Calculated properties

When 2H-Ge (+1% [11-20] uniaxial strain, lateral dimensions fixed) is calculated with Tersoff (force field), the frequency of the lowest Γ-point optical mode (negative values denote imaginary frequencies) is 109.7 cm⁻¹.
We ran PET-OMat-S (machine-learned potential) on CaMn2Se3 (P-3m1) (remark: not the ground state) and found that its frequency of the lowest Γ-point optical mode (negative values denote imaginary frequencies) is 67.52 cm⁻¹.
When CaHfS3 (P3m1) is calculated with PBEsol, the frequency of the lowest Γ-point optical mode (negative values denote imaginary frequencies) is 101.5 cm⁻¹.
We ran PBE+D3(BJ) on CaAgAs (P-62m) ((0001)-plane biaxial strain: -1.6%) and found that its frequency of the lowest Γ-point optical mode (negative values denote imaginary frequencies) is 82.95 cm⁻¹.
We ran vdW-DF-cx on Li2Sr (Fd-3m) and found that its frequency of the lowest Γ-point optical mode (negative values denote imaginary frequencies) is 101.2 cm⁻¹.
We ran PET-OMat-S (machine-learned potential) on Ga2PAs (P-4m2) (in the unit cell of In2PAs) and found that its frequency of the lowest Γ-point optical mode (negative values denote imaginary frequencies) is 88.24 cm⁻¹.
We ran SevenNet-l3i5 (machine-learned potential) on Zr2Ni2GeSi3 (Pm) (remark: doubtful: it relaxed to a cell whose proportions differ from the given one's by over 8%) and found that its frequency of the lowest Γ-point optical mode (negative values denote imaginary frequencies) is 93.71 cm⁻¹.
We ran r2SCAN on L12 Fe3Pt ((001)-plane biaxial strain: -1%) and found that its frequency of the lowest Γ-point optical mode (negative values denote imaginary frequencies) is 111.4 cm⁻¹.
We ran SevenNet-0 (machine-learned potential) on Ni4In3Si3 (Pm) (remark: doubtful: it relaxed to a cell whose proportions differ from the given one's by over 8%) and found that its frequency of the lowest Γ-point optical mode (negative values denote imaginary frequencies) is 44.15 cm⁻¹.
When In2SeS (P-6m2) is calculated with PBE+D3, the frequency of the lowest Γ-point optical mode (negative values denote imaginary frequencies) is 19.53 cm⁻¹.
When TaNbC2 (Pmma) is calculated with SevenNet-l3i5 (machine-learned potential), the frequency of the lowest Γ-point optical mode (negative values denote imaginary frequencies) is 127.0 cm⁻¹.
When WMoO6 (Amm2) (+3% uniaxial strain along [010]) is calculated with PBE, the frequency of the lowest Γ-point optical mode (negative values denote imaginary frequencies) is 85.78 cm⁻¹, the mean electronic dielectric constant ε∞ is 5.406 and the directionally averaged long-wavelength refractive index is 2.325.
When NiAl2 (P-3m1) ((0001) biaxial strain, ε∥ = +1.5%, ε⊥ = 0) is calculated with SevenNet-0 (machine-learned potential), the frequency of the lowest Γ-point optical mode (negative values denote imaginary frequencies) is 156.6 cm⁻¹.
When Hf5CO4 (R-3m) is calculated with MACE-MPA-0 (machine-learned potential), the frequency of the lowest Γ-point optical mode (negative values denote imaginary frequencies) is 52.97 cm⁻¹.
We ran PBE+U on double perovskite Ba2CaMoO6 and found that its frequency of the lowest Γ-point optical mode (negative values denote imaginary frequencies) is -76.47 cm⁻¹.
When MgGeN2 (R3m) is calculated with r2SCAN, the frequency of the lowest Γ-point optical mode (negative values denote imaginary frequencies) is 159.4 cm⁻¹.
When Co2FeCd (Fm-3m) is calculated with PBE, the frequency of the lowest Γ-point optical mode (negative values denote imaginary frequencies) is 169.4 cm⁻¹.
When Hf4TiCN4 (R3m) is calculated with MACE-MPA-0 (machine-learned potential), the frequency of the lowest Γ-point optical mode (negative values denote imaginary frequencies) is 70.60 cm⁻¹.
When a sheet of WMoS4 (+4% biaxial strain in its plane) is calculated with PBEsol, the frequency of the lowest Γ-point optical mode (negative values denote imaginary frequencies) is 133.0 cm⁻¹.
We ran SevenNet-l3i5 (machine-learned potential) on Na2Ge2Cl3Br3 (P-4m2) and found that its frequency of the lowest Γ-point optical mode (negative values denote imaginary frequencies) is -155.7 cm⁻¹.
We ran MACE-MPA-0 (machine-learned potential) on SrInAl2As (P3m1) and found that its frequency of the lowest Γ-point optical mode (negative values denote imaginary frequencies) is 48.48 cm⁻¹.
We ran PET-MAD-S 1.6 (machine-learned potential) on ZrTaN2 (P-6m2) (-2.25% uniaxial strain along [11-20]) and found that its frequency of the lowest Γ-point optical mode (negative values denote imaginary frequencies) is 155.1 cm⁻¹.
When Sn2ScTaO6 (P4/mmm) is calculated with SevenNet-0 (machine-learned potential), the frequency of the lowest Γ-point optical mode (negative values denote imaginary frequencies) is -221.6 cm⁻¹.
When wurtzite AlAs (P63mc) ((0001) biaxial strain, ε∥ = +3%, ε⊥ = 0) is calculated with LDA, the frequency of the lowest Γ-point optical mode (negative values denote imaginary frequencies) is 71.68 cm⁻¹.
When YAlN2 (R-3m) is calculated with PBEsol, the frequency of the lowest Γ-point optical mode (negative values denote imaginary frequencies) is 168.1 cm⁻¹ and the mean electronic dielectric constant ε∞ is 8.208.
When HfSi2GeO8 (P-1) is calculated with MACE-MPA-0 (machine-learned potential), the frequency of the lowest Γ-point optical mode (negative values denote imaginary frequencies) is 100.4 cm⁻¹.
When Sb2STe2 (R3m) ((0001)-plane biaxial strain: +0.5%) is calculated with PBE+D3(BJ), the frequency of the lowest Γ-point optical mode (negative values denote imaginary frequencies) is 51.38 cm⁻¹.
When CdHgSSe (P3m1) (+1.5% uniaxial strain along [11-20], other dimensions held) is calculated with PET-OMat-S (machine-learned potential), the frequency of the lowest Γ-point optical mode (negative values denote imaginary frequencies) is 32.05 cm⁻¹.
We ran PBE on BiGaAl2Sb4 (P-4m2) and found that its frequency of the lowest Γ-point optical mode (negative values denote imaginary frequencies) is 26.07 cm⁻¹.
We ran PET-MAD-S 1.6 (machine-learned potential) on Ca3PSb (Pmm2) (-2.25% biaxial strain in the (010) plane) and found that its frequency of the lowest Γ-point optical mode (negative values denote imaginary frequencies) is 78.40 cm⁻¹.
We ran PBE on NaLaHf2O6 (Cmmm) and found that its frequency of the lowest Γ-point optical mode (negative values denote imaginary frequencies) is -107.2 cm⁻¹.
When C40 WSi2 ((0001)-plane biaxial strain: -4.5%) is calculated with PBEsol, the frequency of the lowest Γ-point optical mode (negative values denote imaginary frequencies) is 152.7 cm⁻¹.